We ran PET-MAD-S 1.6 (machine-learned potential) on B1 InSb (+1% uniaxial strain along [111]) and found that its energy relative to the unstrained cell is 0.378 meV/atom and its uniaxial stress, positive in tension is 0.443 GPa.